VPd3Cu2 in P4/mmm, #123; PBEsol; lattice parameter a: 2.730 Å; cell length c: 10.64 Å; ρ: 10.41 g/cm3; average nearest-neighbor distance: 2.613 Å